First-principles data

We ran r²SCAN on Sr2PdAl6 [P-3m1] and found that its nearest neighbours (Pd–Al) is 2.69 Å and its nearest neighbours (Sr–Al) is 3.23 Å. When Ba6Sb2N [Cmce] is calculated with r2SCAN+rVV10, the nearest neighbours (Ba–N) is 2.67 Å and the nearest neighbours (Ba–Sb) is 3.58 Å. We ran r²SCAN on MnFeCoSi [F-43m] and found that its nearest neighbours (Fe–Co) is 2.44 Å, its nearest neighbours (Mn–Fe) is 2.44 Å and its nearest neighbours (Mn–Si) is 2.44 Å. When CuAu2Zn8 [C2/m] is calculated with r²SCAN, the nearest neighbours (Cu–Zn) is 2.50 Å, the nearest neighbours (Zn–Zn) is 2.52 Å and the nearest neighbours (Au–Zn) is 2.67 Å. We ran r²SCAN on Y2IrPdGa4 [Amm2] and found that its nearest neighbours (Ga–Ga) is 2.58 Å, its nearest neighbours (Ir–Ga) is 2.61 Å, its nearest neighbours (Pd–Ga) is 2.62 Å, its nearest neighbours (Y–Ir) is 2.92 Å and its nearest neighbours (Y–Pd) is 2.92 Å. We ran r²SCAN on LiAcNH [P4/nmm] and found that its nearest neighbours (Li–N) is 2.03 Å, its nearest neighbours (Li–H) is 2.06 Å and its nearest neighbours (Ac–N) is 2.47 Å. We ran r2SCAN+rVV10 on C10H14Cl6N4Sn [P-1] and found that its nearest neighbours (N–H) is 1.01 Å, its nearest neighbours (C–H) is 1.08 Å, its nearest neighbours (C–N) is 1.33 Å, its nearest neighbours (H–Cl) is 2.31 Å and its nearest neighbours (Sn–Cl) is 2.45 Å. We ran r²SCAN on Ca3Y3Sn4 [Amm2] and found that its nearest neighbours (Sn–Sn) is 2.86 Å, its nearest neighbours (Ca–Sn) is 3.16 Å and its nearest neighbours (Y–Sn) is 3.20 Å. We ran r²SCAN on La6Co2Sb [Immm] and found that its nearest neighbours (La–Co) is 2.57 Å and its nearest neighbours (La–Sb) is 3.21 Å. We ran r²SCAN on ZrNbGa [I4/mmm] and found that its nearest neighbours (Nb–Nb) is 2.73 Å and its nearest neighbours (Zr–Ga) is 2.81 Å. We ran r²SCAN on NiIrGa [P3m1] and found that its nearest neighbours (Ir–Ga) is 2.48 Å, its nearest neighbours (Ni–Ga) is 2.48 Å and its nearest neighbours (Ni–Ir) is 2.51 Å. When C14H15NOS [Pc] is calculated with r2SCAN+rVV10, the nearest neighbours (H–O) is 1.00 Å, the nearest neighbours (H–N) is 1.02 Å, the nearest neighbours (C–H) is 1.08 Å, the nearest neighbours (C–O) is 1.35 Å, the nearest neighbours (C–C) is 1.39 Å and the nearest neighbours (C–S) is 1.77 Å. When Yb2Fe2O7 [Fd-3m] is calculated with r2SCAN+U, the nearest neighbours (Fe–O) is 1.94 Å and the nearest neighbours (Yb–O) is 2.15 Å. When Rb3K3MgBr8 [R-3m] is calculated with r2SCAN+rVV10, the nearest neighbours (Mg–Br) is 2.73 Å, the nearest neighbours (K–Br) is 3.24 Å and the nearest neighbours (Rb–Br) is 3.36 Å. We ran r²SCAN on ScZrNi [Cm] and found that its nearest neighbours (Zr–Ni) is 2.57 Å and its nearest neighbours (Sc–Ni) is 2.60 Å. When Sr3Al5 [P63/mmc] is calculated with r²SCAN, the nearest neighbours (Al–Al) is 2.72 Å and the nearest neighbours (Sr–Al) is 3.34 Å.